r2SCAN+U predicts that CuFeO2 in I-42d has a mass per unit volume of 5.36 g/cm³ and a decomposition energy ΔEd (compound minus competing phases) of 135 meV/atom. As measured, CuFeO2 (delafossite, R-3m) has a density of 5.503 g/cm³ (calculated from lattice constants, X-ray cell).